Pb2Sn2SeTe3 [R3m]; r²SCAN+SOC; cell volume per atom: 33 A^3/atom
MoCu$_2$Ni [#123]; PBEsol; elastic constant C$_{44}$: 51.64 GPa
ZrTaC [C2/m]; r2SCAN; mean distance d$_{avg}$ of the 3 nearest atoms from the Ta site: 2.166 Å
ordered In$_{0.5}$Ga$_{0.5}$S$_{0.5}$Se$_{0.5}$ [#12]; HSE06; theoretical direct band gap: 2.260 eV